Relaxed structures from a DFT study of interstitial H in amorphous In-Si oxide (In:Si = 14:1)

They can include metastable forms and reference structures, such as a clean host or a free molecule. Learned potentials proposed many of the starting structures, and made any amorphous part.

A periodic cell (HIn56O92Si4, charge +1), relaxed in r2SCAN:
153
Lattice="12.577 0 0 0 12.577 0 0 0 12.577" pbc="T T T"
Si 6.371 4.694 0.018
In 0.296 3.805 0.072
In 3.194 9.019 0.365
In 4.22 12.2 0.415
O 7.259 1.772 0.5
In 9.063 2.871 0.649
O 3.236 6.662 0.568
O 2.184 3.223 0.66
O 4.978 4.164 0.664
O 7.708 8.653 0.669
O 7.388 11.432 0.658
O 11.352 7.356 0.838
O 1.206 8.781 0.754
O 12.357 11.558 0.75
O 12.22 1.895 0.896
O 7.69 4.515 0.898
In 1.1 6.774 0.948
In 11.796 9.467 0.861
O 2.512 11.067 0.884
O 4.315 1.632 1.065
H 0.476 1.493 1.174
O 9.842 0.933 1.669
In 6.028 9.935 1.691
O 0.271 5.033 1.752
In 10.743 5.515 1.802
O 9.885 10.309 1.838
In 4.295 5.639 2.041
O 4.346 8.681 2.168
In 6.036 1.692 2.275
O 8.991 6.479 2.341
O 5.057 11.763 2.326
In 8.509 11.983 2.336
In 2.834 2.364 2.513
O 9.792 3.711 2.489
In 8.857 8.484 2.473
In 1.094 11.345 2.5
O 12.386 9.589 2.937
In 11.102 2.026 3.055
In 7.837 4.944 3.086
O 2.158 0.469 3.152
O 3.182 4.339 3.245
O 1.512 7.055 3.163
O 5.883 6.32 3.272
O 7.479 9.944 3.259
O 6.444 3.463 3.369
O 7.375 0.662 3.456
O 12.049 12.529 3.53
O 0.497 2.774 3.572
In 1.143 4.882 3.708
In 2.998 8.468 3.676
In 10.875 10.688 3.88
O 4.418 1.626 3.982
O 11.688 5.795 3.994
In 12.22 7.836 4.132
O 2.273 10.343 4.083
In 3.894 12.037 4.093
O 10.082 8.514 4.255
O 9.327 11.773 4.732
In 0.781 0.997 4.89
O 10.094 2.389 4.91
Si 5.557 6.634 4.858
O 8.569 5.606 5.029
O 3.988 7.154 4.985
In 5.25 3.202 5.098
In 8.347 1.191 5.22
In 7.179 10.639 5.212
O 5.037 10.693 5.268
In 10.588 5.082 5.584
O 6.51 7.746 5.584
O 5.752 5.224 5.676
O 11.835 10.425 5.733
O 1.762 5.25 5.762
O 0.887 8.101 5.804
In 8.757 7.706 5.858
O 2.422 12.283 5.864
O 1.748 2.56 6.001
In 1.35 10.34 6.144
O 7.048 2.587 6.254
O 7.086 12.371 6.265
O 12.081 0.733 6.564
Si 1.254 3.972 6.644
O 12.204 3.992 6.571
O 8.479 9.664 6.627
In 7.572 4.608 6.74
In 2.66 7.008 6.734
In 10.581 11.807 6.67
O 10.597 6.924 6.778
O 4.327 2.981 6.949
In 3.102 1.333 7.038
In 10.796 2.402 6.954
O 3.008 9.218 7.149
O 9.598 4.244 7.245
O 9.3 0.902 7.308
In 4.517 10.73 7.29
In 12.237 7.994 7.59
O 7.916 6.667 7.658
O 4.766 0.232 7.86
In 6.738 1.046 7.858
O 4.237 6.287 7.933
In 5.98 7.412 7.953
O 0.483 9.942 8.095
O 1.851 4.097 8.153
O 6.022 9.548 8.217
O 1.412 7.128 8.531
In 4.178 4.186 8.648
O 6.415 4.341 8.578
In 8.071 10.32 8.582
O 2.059 0.739 8.716
In 9.657 6.132 8.728
O 10.146 11.188 8.678
O 11.078 2.072 9.032
O 11.146 8.213 9.327
In 2.184 9.206 9.257
O 7.551 12.202 9.3
O 3.74 10.759 9.381
In 9.52 0.624 9.497
In 0.447 1.511 9.585
O 7.472 2.082 9.611
O 11.454 5.453 9.566
In 1.105 5.309 9.741
In 3.854 0.342 9.837
Si 7.312 3.696 9.779
O 8.773 4.362 9.809
In 11.651 10.256 9.82
O 4.272 2.45 9.984
O 5.841 7.497 10.095
In 10.69 3.688 10.449
In 5.331 9.724 10.38
O 3.223 4.923 10.464
O 7.588 9.559 10.534
O 0.402 3.326 10.617
O 9.223 6.829 10.74
O 12.161 12.506 10.694
O 3.396 8.436 10.838
O 0.913 9.936 10.769
O 6.486 4.017 11.14
In 4.218 6.558 11.167
In 11.224 7.144 11.214
O 5.352 12.364 11.21
O 9.861 1.998 11.438
O 9.303 12.096 11.396
In 7.274 0.368 11.547
In 7.48 7.506 11.457
O 2.661 0.582 11.591
O 0.521 6.077 11.608
O 10.704 9.489 11.652
In 1.266 11.655 11.798
In 3.683 2.877 11.899
In 8.792 10.2 12.183
O 6.032 6.291 12.436
O 4.976 10.01 12.425
In 10.948 0.393 12.478
O 10.748 4.342 12.519

A periodic cell (HIn56O92Si4, charge +1), relaxed in HSE06:
153
Lattice="12.577 0 0 0 12.577 0 0 0 12.577" pbc="T T T"
Si 6.38 4.685 0.003
In 0.297 3.831 0.064
In 3.185 9.051 0.356
In 4.214 12.208 0.426
O 7.283 1.762 0.559
O 4.975 4.171 0.635
O 3.248 6.667 0.576
O 7.724 8.663 0.643
In 9.065 2.888 0.669
O 2.167 3.182 0.65
O 1.194 8.775 0.693
O 7.403 11.43 0.657
O 11.344 7.365 0.792
In 11.791 9.477 0.85
O 12.351 11.572 0.763
O 12.202 1.931 0.894
O 7.678 4.516 0.913
In 1.111 6.783 0.938
O 2.499 11.079 0.897
O 4.326 1.636 1.099
H 0.462 1.548 1.172
O 9.858 0.931 1.683
O 0.265 5.06 1.748
In 6.026 9.952 1.674
In 10.739 5.535 1.789
O 9.882 10.312 1.879
In 4.277 5.601 2.028
O 4.333 8.726 2.145
In 6.049 1.677 2.309
O 8.991 6.489 2.35
O 5.046 11.761 2.325
In 8.527 11.988 2.318
In 2.834 2.354 2.516
O 9.807 3.726 2.48
In 8.849 8.494 2.473
In 1.086 11.355 2.513
O 12.382 9.585 2.922
In 11.099 2.031 3.062
In 7.844 4.943 3.092
O 2.163 0.472 3.166
O 3.135 4.332 3.202
O 1.512 7.075 3.152
O 5.841 6.287 3.265
O 7.454 9.921 3.254
O 6.484 3.437 3.397
O 7.382 0.613 3.469
O 12.064 12.521 3.543
O 0.478 2.775 3.582
In 1.123 4.883 3.699
In 3.012 8.463 3.656
In 10.88 10.682 3.884
O 4.431 1.623 3.987
O 11.693 5.816 4.01
In 12.233 7.849 4.133
O 2.275 10.326 4.085
In 3.889 12.034 4.096
O 10.082 8.499 4.261
O 9.343 11.743 4.765
In 0.777 1.001 4.894
O 10.086 2.333 4.902
Si 5.536 6.599 4.855
O 8.583 5.603 5.032
O 3.976 7.147 4.978
In 5.284 3.156 5.125
In 8.356 1.16 5.227
In 7.185 10.655 5.192
O 5.044 10.729 5.283
In 10.605 5.132 5.611
O 6.497 7.695 5.58
O 1.748 5.246 5.748
O 5.75 5.184 5.656
O 11.859 10.454 5.722
O 0.868 8.09 5.822
In 8.742 7.696 5.856
O 2.41 12.285 5.867
O 1.745 2.557 6.006
In 1.355 10.325 6.142
O 7.065 2.569 6.271
O 7.098 12.365 6.269
O 12.089 0.757 6.571
Si 1.245 3.972 6.633
O 12.195 3.988 6.555
O 8.418 9.629 6.62
In 7.571 4.6 6.733
In 2.657 7.003 6.732
In 10.62 11.821 6.673
O 10.583 6.942 6.827
In 10.786 2.404 6.945
O 4.321 2.957 6.959
In 3.079 1.325 7.053
O 9.598 4.244 7.222
O 3.004 9.232 7.157
O 9.325 0.886 7.303
In 4.523 10.729 7.295
In 12.251 7.978 7.625
O 7.904 6.641 7.655
O 4.755 0.231 7.868
In 6.728 1.027 7.855
O 4.256 6.275 7.884
In 5.98 7.407 7.94
O 1.835 4.107 8.139
O 0.482 9.926 8.088
O 6.007 9.531 8.212
O 1.43 7.122 8.528
In 4.179 4.183 8.642
O 6.42 4.313 8.582
In 8.053 10.319 8.555
O 2.06 0.77 8.747
In 9.637 6.093 8.726
O 10.159 11.166 8.667
O 11.053 2.059 9.037
In 2.189 9.231 9.256
O 7.551 12.186 9.266
O 11.24 8.203 9.402
O 3.768 10.764 9.388
In 9.507 0.597 9.471
In 0.425 1.518 9.584
O 7.485 2.057 9.601
O 11.443 5.441 9.571
In 1.116 5.304 9.735
In 3.863 0.349 9.847
Si 7.324 3.668 9.773
O 8.781 4.34 9.794
In 11.659 10.245 9.832
O 4.243 2.466 10.005
O 5.832 7.506 10.087
O 3.229 4.97 10.414
In 5.324 9.687 10.369
In 10.691 3.675 10.459
O 7.582 9.56 10.51
O 0.386 3.324 10.614
O 9.219 6.847 10.702
O 0.942 10.013 10.739
O 12.163 12.546 10.725
O 3.391 8.44 10.841
O 6.53 3.964 11.154
In 4.213 6.567 11.173
In 11.226 7.065 11.214
O 5.357 12.464 11.251
In 7.485 7.515 11.438
O 9.275 12.145 11.386
O 9.861 2.033 11.486
In 7.278 0.405 11.578
O 2.686 0.566 11.607
O 0.542 6.035 11.615
O 10.692 9.582 11.666
In 1.253 11.689 11.823
In 3.686 2.828 11.926
In 8.774 10.221 12.146
O 6.053 6.273 12.381
O 4.969 10.041 12.403
In 10.944 0.416 12.479
O 10.758 4.399 12.503

A periodic cell (In56O92Si4), relaxed in r2SCAN:
152
Lattice="12.577 0 0 0 12.577 0 0 0 12.577" pbc="T T T"
In 0.241 3.501 0.219
In 3.176 9.03 0.34
In 4.211 12.203 0.404
O 7.222 1.758 0.502
O 5.004 4.143 0.624
O 3.253 6.638 0.558
O 7.703 8.64 0.649
In 9.056 2.826 0.66
O 2.242 3.338 0.675
O 7.381 11.404 0.654
O 12.329 11.483 0.742
O 11.348 7.335 0.832
O 7.708 4.502 0.866
In 1.101 6.715 0.863
O 1.234 8.747 0.852
In 11.813 9.422 0.866
O 2.498 11.083 0.864
O 12.151 1.767 1.028
O 4.272 1.622 1.08
O 9.749 0.885 1.691
O 0.276 4.998 1.695
In 6.018 9.923 1.671
In 10.743 5.49 1.761
O 9.874 10.268 1.827
In 4.282 5.565 2.022
O 4.33 8.703 2.142
In 6 1.655 2.287
O 8.99 6.459 2.319
O 5.056 11.759 2.31
In 8.474 11.94 2.362
In 2.731 2.33 2.497
O 9.784 3.698 2.485
In 8.848 8.459 2.458
In 1.063 11.365 2.48
In 11.168 1.966 2.964
O 12.377 9.571 2.953
In 7.843 4.915 3.054
O 1.505 7.004 3.138
O 2.159 0.428 3.194
O 5.864 6.311 3.238
O 6.43 3.45 3.338
O 3.212 4.293 3.275
O 7.466 9.924 3.251
O 7.317 0.606 3.495
O 0.586 2.769 3.563
In 2.957 8.447 3.617
O 12.05 12.483 3.569
In 1.161 4.875 3.684
In 10.865 10.651 3.893
O 4.398 1.606 3.987
O 11.69 5.764 3.959
In 12.218 7.799 4.096
O 2.268 10.329 4.069
In 3.892 12.019 4.087
O 10.07 8.487 4.244
O 9.313 11.742 4.722
Si 5.542 6.634 4.822
In 0.785 0.983 4.901
O 10.151 2.327 4.864
O 8.556 5.593 4.998
O 3.977 7.164 4.952
In 5.211 3.212 5.059
In 8.364 1.188 5.203
In 7.19 10.635 5.21
O 5.056 10.712 5.271
In 10.576 5.06 5.538
O 5.736 5.223 5.643
O 6.503 7.739 5.554
O 1.77 5.241 5.758
In 8.754 7.694 5.842
O 0.882 8.101 5.769
O 11.81 10.395 5.763
O 2.438 12.26 5.888
O 1.732 2.548 6.029
In 1.349 10.331 6.124
O 7.035 2.576 6.212
O 7.156 12.337 6.314
O 12.197 3.997 6.542
O 12.095 0.719 6.574
Si 1.245 3.975 6.646
O 8.477 9.644 6.631
In 7.557 4.597 6.702
O 10.601 6.901 6.739
In 2.657 7.017 6.71
In 10.582 11.815 6.673
In 10.813 2.399 6.938
O 4.315 2.999 6.933
In 3.111 1.334 7.034
O 3.009 9.219 7.138
O 9.585 4.223 7.195
O 9.32 0.918 7.312
In 4.507 10.737 7.283
In 12.225 8.017 7.549
O 7.914 6.659 7.63
In 6.755 1.05 7.85
O 4.779 0.241 7.855
O 4.239 6.295 7.905
In 5.983 7.419 7.927
O 0.498 9.956 8.091
O 1.815 4.1 8.166
O 6.026 9.559 8.206
O 6.412 4.365 8.549
O 1.401 7.146 8.486
In 4.171 4.199 8.635
In 8.079 10.344 8.577
O 2.064 0.768 8.72
In 9.667 6.13 8.692
O 10.15 11.221 8.685
O 11.109 2.115 9.028
O 11.082 8.268 9.242
In 2.174 9.2 9.255
O 7.57 12.22 9.334
O 3.74 10.766 9.371
In 9.542 0.659 9.523
O 7.493 2.11 9.544
O 11.456 5.459 9.545
In 0.472 1.565 9.61
Si 7.327 3.714 9.735
In 3.859 0.351 9.83
O 8.785 4.384 9.766
In 1.095 5.335 9.759
In 11.665 10.283 9.806
O 4.272 2.464 9.974
O 5.842 7.504 10.072
O 3.223 4.943 10.438
In 5.332 9.722 10.363
In 10.694 3.715 10.467
O 7.596 9.571 10.53
O 0.409 3.362 10.696
O 9.228 6.835 10.708
O 12.161 12.546 10.693
O 3.403 8.438 10.824
O 0.922 9.967 10.777
O 6.513 4.012 11.105
In 4.224 6.559 11.163
In 11.218 7.229 11.158
O 5.351 12.388 11.211
O 9.812 2.001 11.401
O 0.578 6.432 11.438
In 7.486 7.51 11.428
O 9.339 12.083 11.427
In 7.293 0.332 11.568
O 2.656 0.617 11.575
O 10.726 9.455 11.633
In 1.239 11.705 11.811
In 3.68 2.866 11.896
In 8.82 10.188 12.191
O 6.051 6.278 12.4
O 4.964 10.019 12.403
In 10.967 0.418 12.53
O 10.756 4.312 12.516
Si 6.393 4.683 12.56

A periodic cell (HIn56O92Si4, charge -1), relaxed in r2SCAN:
153
Lattice="12.577 0 0 0 12.577 0 0 0 12.577" pbc="T T T"
Si 6.333 4.743 0.041
In 0.23 3.306 0.246
In 3.124 9.064 0.352
In 4.326 12.149 0.423
O 7.272 1.736 0.526
O 3.187 6.644 0.548
In 9.062 2.858 0.664
O 2.23 3.225 0.743
O 4.962 4.165 0.687
O 7.695 8.629 0.669
O 7.326 11.396 0.681
In 1.039 6.71 0.829
O 12.295 11.502 0.761
O 7.656 4.512 0.897
O 11.323 7.332 0.861
O 1.208 8.752 0.896
In 11.804 9.439 0.856
O 2.501 11.122 0.914
O 4.361 1.59 1.122
H 11.866 2.262 1.447
O 0.274 4.953 1.643
O 9.88 0.916 1.651
In 6.013 9.877 1.73
In 10.742 5.47 1.779
O 9.861 10.296 1.851
In 4.235 5.646 2.035
O 4.296 8.644 2.157
In 6.061 1.687 2.317
O 8.987 6.458 2.338
In 8.506 12 2.264
O 5.057 11.707 2.373
O 9.701 3.719 2.541
In 8.866 8.459 2.461
In 1.062 11.358 2.503
In 2.833 2.322 2.554
O 12.366 9.585 2.955
In 11.086 2.044 3.122
In 7.822 4.928 3.08
O 1.458 6.996 3.13
O 2.154 0.443 3.23
O 3.202 4.317 3.276
O 5.843 6.294 3.273
O 7.464 9.873 3.282
O 6.466 3.425 3.432
O 7.405 0.625 3.482
O 0.552 2.779 3.634
In 2.904 8.434 3.626
O 12.04 12.525 3.556
In 1.141 4.868 3.663
O 11.66 5.75 3.949
In 10.857 10.676 3.881
O 4.425 1.598 4.01
In 12.188 7.8 4.1
O 2.265 10.333 4.092
In 3.879 12.017 4.118
O 10.075 8.493 4.249
O 9.338 11.774 4.77
In 0.791 0.994 4.919
O 10.096 2.413 4.949
Si 5.494 6.607 4.855
O 8.526 5.608 5.028
O 3.928 7.137 4.951
In 5.211 3.179 5.134
In 7.182 10.67 5.189
In 8.359 1.198 5.255
O 5.053 10.731 5.293
In 10.553 5.067 5.555
O 6.438 7.707 5.604
O 1.748 5.248 5.737
O 5.699 5.197 5.673
O 11.835 10.406 5.733
In 8.715 7.687 5.837
O 0.863 8.095 5.769
O 2.432 12.27 5.949
O 1.701 2.553 6.088
In 1.347 10.323 6.142
O 7.036 2.575 6.284
O 7.149 12.36 6.321
O 12.058 0.734 6.538
O 12.181 4.035 6.568
O 8.384 9.609 6.58
In 10.584 11.81 6.646
Si 1.232 4.005 6.661
In 7.53 4.613 6.745
O 10.572 6.915 6.738
In 2.626 7.02 6.729
In 10.833 2.427 7.012
O 4.267 2.992 6.979
O 3.002 9.23 7.144
In 3.03 1.346 7.156
O 9.564 4.256 7.229
In 4.489 10.761 7.294
O 9.345 0.942 7.368
In 12.197 8.016 7.56
O 7.876 6.67 7.656
O 4.787 0.271 7.869
In 6.806 1.047 7.91
O 4.218 6.316 7.911
In 5.946 7.455 7.943
O 0.491 9.939 8.1
O 1.822 4.191 8.163
O 6.006 9.59 8.231
O 1.379 7.177 8.492
In 8.057 10.317 8.548
O 10.074 11.029 8.531
O 6.369 4.361 8.568
In 4.126 4.223 8.666
In 9.611 6.11 8.704
O 2.029 0.844 8.89
O 11.149 2.2 9.07
O 11.056 8.289 9.249
In 2.155 9.26 9.296
O 7.687 12.24 9.31
O 3.732 10.793 9.359
In 9.777 0.474 9.511
O 11.387 5.515 9.584
O 7.263 2.098 9.716
In 3.924 0.365 9.848
Si 7.237 3.717 9.793
O 8.725 4.322 9.781
In 1.068 5.401 9.788
In 11.662 10.282 9.797
In 0.417 1.576 9.879
O 4.27 2.495 10.026
O 5.806 7.52 10.092
O 11.729 12.355 10.27
In 5.341 9.826 10.406
In 10.667 3.74 10.491
O 3.195 4.991 10.45
O 7.568 9.567 10.529
O 0.392 3.577 10.721
O 9.166 6.814 10.726
O 3.384 8.494 10.844
O 0.967 10.167 10.81
O 6.435 4.144 11.134
O 5.466 12.231 11.141
In 4.186 6.604 11.171
In 11.155 7.262 11.155
O 9.799 1.98 11.41
O 0.572 6.65 11.377
In 7.434 7.515 11.444
In 7.337 0.453 11.451
O 9.28 12.066 11.481
O 2.914 0.559 11.656
O 10.685 9.444 11.652
In 1.257 11.89 11.893
O 0.278 1.262 12.023
In 3.683 2.813 11.958
In 8.759 10.188 12.194
In 10.967 0.39 12.438
O 5.986 6.34 12.49
O 4.951 9.993 12.465
O 10.704 4.255 12.563

A periodic cell (HIn56O92Si4, charge -1), relaxed in HSE06:
153
Lattice="12.577 0 0 0 12.577 0 0 0 12.577" pbc="T T T"
Si 6.331 4.717 0.04
In 0.249 3.322 0.234
In 3.115 9.088 0.366
In 4.365 12.137 0.445
O 3.184 6.649 0.552
O 7.732 8.597 0.633
O 7.42 1.548 0.67
In 9.104 2.877 0.655
O 2.233 3.162 0.743
O 4.944 4.17 0.671
O 7.272 11.305 0.662
In 1.028 6.742 0.82
O 11.306 7.358 0.848
O 1.179 8.774 0.821
O 12.3 11.521 0.751
O 7.624 4.441 0.927
In 11.78 9.469 0.862
O 2.508 11.138 0.954
O 4.417 1.586 1.157
H 11.944 2.296 1.439
O 10.014 0.996 1.599
O 0.272 4.984 1.628
In 10.74 5.498 1.764
In 6.01 9.861 1.758
O 9.793 10.37 1.895
In 4.208 5.622 2.026
In 8.512 12.216 1.974
O 4.268 8.664 2.151
O 8.974 6.453 2.331
In 6.075 1.636 2.404
O 5.061 11.703 2.396
O 9.736 3.738 2.534
In 8.847 8.465 2.465
In 1.046 11.381 2.521
In 2.856 2.319 2.564
O 12.333 9.622 2.935
In 11.123 2.095 3.129
In 7.845 4.907 3.094
O 1.439 7.039 3.123
O 2.159 0.462 3.247
O 3.144 4.32 3.233
O 5.794 6.238 3.284
O 7.341 9.634 3.36
O 7.463 0.51 3.481
O 6.539 3.364 3.485
In 2.915 8.429 3.636
O 12.047 12.551 3.557
O 0.527 2.806 3.671
In 1.115 4.897 3.655
In 10.815 10.726 3.858
O 4.449 1.593 4.026
O 11.662 5.795 3.961
In 12.18 7.852 4.103
O 2.263 10.323 4.09
In 3.863 12.003 4.128
O 10.071 8.494 4.244
In 0.784 1.006 4.931
O 10.086 2.348 4.935
Si 5.461 6.553 4.867
O 9.363 11.733 4.908
O 8.534 5.618 5.034
O 3.903 7.111 4.954
In 7.206 10.703 5.131
In 5.263 3.118 5.188
In 8.389 1.144 5.263
O 5.061 10.769 5.308
In 10.574 5.147 5.586
O 6.395 7.63 5.644
O 5.691 5.138 5.668
O 1.735 5.25 5.728
O 11.874 10.445 5.68
In 8.68 7.691 5.826
O 0.845 8.093 5.783
O 2.414 12.282 5.947
O 1.703 2.553 6.103
In 1.351 10.321 6.136
O 7.07 2.558 6.309
O 7.131 12.361 6.312
O 12.171 4.034 6.537
O 12.067 0.756 6.554
Si 1.221 4.008 6.649
O 8.291 9.574 6.575
In 7.535 4.613 6.749
In 2.615 7.017 6.739
In 10.64 11.806 6.665
O 10.551 6.957 6.774
In 10.82 2.437 6.991
O 4.268 2.959 7.006
In 3.012 1.333 7.173
O 9.569 4.271 7.206
O 2.997 9.253 7.151
In 4.51 10.757 7.299
O 9.361 0.945 7.384
In 12.206 8.023 7.583
O 7.864 6.647 7.663
O 4.782 0.266 7.887
In 6.803 1.03 7.9
O 4.227 6.305 7.874
In 5.941 7.452 7.927
O 0.489 9.95 8.089
O 1.797 4.206 8.152
O 5.988 9.574 8.244
O 1.384 7.191 8.494
In 8.041 10.315 8.522
O 10.064 11.002 8.51
O 6.366 4.342 8.585
In 4.116 4.223 8.665
In 9.596 6.096 8.701
O 2.038 0.857 8.921
O 11.155 2.231 9.049
O 11.118 8.318 9.287
In 2.158 9.303 9.291
O 7.703 12.234 9.297
O 3.76 10.798 9.374
In 9.76 0.485 9.479
O 11.375 5.522 9.57
O 7.269 2.076 9.706
In 0.4 1.589 9.849
Si 7.243 3.695 9.793
O 8.722 4.312 9.773
In 1.061 5.411 9.783
In 11.664 10.308 9.795
In 3.938 0.368 9.862
O 4.246 2.508 10.054
O 5.784 7.528 10.093
O 11.656 12.383 10.232
O 3.184 5.048 10.397
In 5.328 9.782 10.408
In 10.675 3.75 10.48
O 7.558 9.559 10.5
O 0.378 3.586 10.722
O 9.169 6.837 10.693
O 0.98 10.264 10.765
O 3.359 8.506 10.854
O 6.475 4.048 11.172
In 4.166 6.62 11.176
In 11.15 7.278 11.152
O 5.482 12.297 11.171
In 7.344 0.488 11.411
O 9.789 1.99 11.383
O 0.541 6.618 11.386
In 7.434 7.506 11.417
O 9.247 12.081 11.543
O 2.964 0.542 11.689
O 10.679 9.476 11.662
In 1.3 11.905 11.934
O 0.311 1.25 11.964
In 3.7 2.746 11.994
In 8.735 10.167 12.16
In 11.004 0.402 12.362
O 6.01 6.304 12.439
O 4.942 10.001 12.465
O 10.689 4.269 12.551

A periodic cell (In56O92Si4), relaxed in r2SCAN:
152
Lattice="12.577 0 0 0 12.577 0 0 0 12.577" pbc="T T T"
O 10.793 4.135 0.015
Si 6.376 4.732 0.018
In 0.312 3.424 0.192
In 3.148 9.077 0.316
In 4.253 12.187 0.351
O 7.304 1.691 0.534
In 9.062 2.834 0.64
O 3.232 6.64 0.557
O 7.704 8.637 0.647
O 7.393 11.418 0.649
O 2.304 3.324 0.692
O 5.003 4.173 0.676
In 1.082 6.715 0.824
O 11.358 7.296 0.835
O 12.291 11.461 0.752
O 7.709 4.504 0.863
O 1.245 8.754 0.927
In 11.815 9.4 0.864
O 2.492 11.126 0.868
O 4.373 1.618 1.006
O 9.978 0.98 1.642
O 0.283 4.953 1.632
In 6.024 9.947 1.683
In 10.747 5.462 1.775
O 9.873 10.294 1.847
In 4.231 5.584 2.042
O 4.31 8.736 2.129
In 6.056 1.613 2.29
O 8.99 6.447 2.325
O 5.083 11.806 2.306
In 8.558 12.002 2.266
In 2.892 2.297 2.446
O 9.745 3.688 2.517
In 8.838 8.456 2.455
In 1.058 11.353 2.47
O 12.368 9.559 2.959
In 7.813 4.917 3.063
O 1.475 6.965 3.11
O 2.153 0.465 3.16
In 10.988 2.011 3.21
O 5.846 6.287 3.24
O 3.18 4.256 3.276
O 7.47 9.918 3.253
O 6.444 3.415 3.364
O 7.487 0.663 3.459
O 0.392 2.742 3.461
O 12.021 12.505 3.53
In 1.124 4.829 3.635
In 2.907 8.435 3.568
O 4.448 1.58 3.944
O 11.659 5.723 3.931
In 10.859 10.639 3.897
O 2.272 10.343 4.047
In 12.198 7.767 4.085
In 3.879 12.011 4.073
O 10.067 8.476 4.232
In 0.792 0.994 4.841
Si 5.512 6.613 4.825
O 9.36 11.782 4.77
O 3.946 7.149 4.911
O 10.038 2.481 5.008
O 8.533 5.575 5.012
In 5.208 3.181 5.078
In 7.197 10.643 5.193
In 8.35 1.183 5.295
O 5.066 10.742 5.257
In 10.547 5.024 5.54
O 5.713 5.2 5.641
O 6.47 7.712 5.563
O 1.726 5.267 5.689
O 0.877 8.104 5.739
In 8.74 7.67 5.835
O 11.834 10.393 5.75
O 1.716 2.591 5.945
O 2.41 12.29 5.876
In 1.359 10.33 6.115
O 7.009 2.56 6.271
O 7.168 12.32 6.353
O 12.057 0.761 6.461
Si 1.244 4.01 6.609
O 12.191 4.022 6.56
O 8.44 9.61 6.587
In 7.537 4.592 6.728
O 10.597 6.89 6.713
In 2.642 7.026 6.68
In 10.61 11.824 6.652
O 4.264 2.987 6.919
In 10.857 2.424 7.048
In 3.002 1.362 7.089
O 3.014 9.229 7.108
O 9.573 4.252 7.258
In 4.508 10.749 7.265
O 9.362 0.943 7.369
In 12.207 8.028 7.521
O 7.896 6.656 7.637
O 4.743 0.26 7.822
In 6.74 1.036 7.907
O 4.228 6.313 7.873
In 5.967 7.44 7.918
O 1.859 4.18 8.103
O 0.515 9.945 8.084
O 6.027 9.578 8.197
O 1.392 7.167 8.456
In 8.083 10.331 8.537
In 4.149 4.22 8.608
O 6.389 4.362 8.562
O 10.132 11.115 8.596
In 9.632 6.085 8.693
O 1.996 0.847 8.807
O 11.204 2.108 9.105
O 11.073 8.28 9.22
In 2.178 9.221 9.265
O 3.743 10.77 9.339
O 7.651 12.226 9.309
In 9.722 0.523 9.513
O 11.409 5.476 9.586
O 7.301 2.086 9.667
In 1.101 5.395 9.733
In 3.862 0.353 9.801
Si 7.256 3.701 9.78
O 8.739 4.32 9.812
In 11.703 10.264 9.794
O 4.262 2.476 9.947
In 0.504 1.566 9.983
O 5.835 7.51 10.064
O 3.243 4.962 10.439
In 5.346 9.775 10.364
In 10.686 3.698 10.478
O 7.59 9.564 10.506
O 11.972 12.317 10.454
O 0.467 3.565 10.666
O 9.211 6.803 10.717
O 3.421 8.464 10.827
O 0.98 10.009 10.821
O 6.434 4.073 11.131
In 11.203 7.255 11.124
O 5.407 12.329 11.132
In 4.227 6.583 11.171
O 9.751 1.958 11.362
O 0.602 6.577 11.378
In 7.473 7.514 11.412
O 9.316 12.042 11.424
In 7.321 0.418 11.451
O 2.74 0.572 11.555
O 10.715 9.424 11.644
In 1.19 11.802 11.841
In 3.73 2.913 11.866
In 8.794 10.17 12.171
O 0.152 1.421 12.301
In 10.961 0.355 12.42
O 6.042 6.325 12.44
O 4.964 10.042 12.414
